rhombohedral Cd₂Zn₃S₂Se₃(112̄0) surface (space group R3m), 4.0 Å film | BEEF-vdW | EA 3.91 eV
orthorhombic ZrIrP(100) surface (space group Pnma), 16.2 Å film | r2SCAN | workfunction 4.57 eV
rhombohedral TaNbW₂C₃ (space group R3m), Si on the C site (site 3 of 3), 1 in 12 | r²SCAN+SOC (remark: doubtful: it includes the strain energy of another functional's geometry) | energy of substitution 3.14 eV
trigonal MoPd₂Au₂(101̄0) surface (space group P3̄m1), 9.7 Å film | PBEsol | workfunction 4.90 eV
monoclinic ScGaAlInN₄ (space group Pm) | evGW@r²SCAN | theoretical band gap 3.34 eV
Ag2TeI4 (space group I4/m) | SevenNet-l3i5 (machine-learned potential) (remark: doubtful: it relaxed to a cell whose proportions differ from the given one's by over 8%) | atomic volume 44.3 Å3/atom
tetragonal Sr₂CaLaIr (space group P4/mmm), Au on the Ir site, 1 in 6 | HSE06 | DOS near EF (about ±0.4 eV) 0.679 states/eV per atom
NiAs-type PdTe(101̄0) surface, 7.2 Å film | HSE03 | theoretical band gap 0.00 eV; vs experimental value: bulk PdTe (NiAs type, P63/mmc): band gap = 0 eV (a metal, no gap)
monoclinic IrCo₂Cu₂Al₅ (space group C2/m), Si on the Al site (next to 3 Al, 3 Co, 3 Cu and 2 Ir), 1 in 15 | HSE06 | DOS near EF (about ±0.4 eV) 0.300 states/eV per atom
Y2Si2O7 (space group P21/m), Cd substituting for Y, 1 in 8 | MACE-MPA-0+D3(BJ) (machine-learned potential) | energy of substitution 7.60 eV
RhNiP (space group P-62m), (10-10) surface, 10.2 Å film | PBEsol | surface energy σ 1.81 J m⁻²
cubic HfMn₄Al (space group F4̄3m), neutral vacant Al site, 24-atom cell, from the pure elements | mBEEF (remark: doubtful: it includes the strain energy of another functional's geometry) | E_form 4.45 eV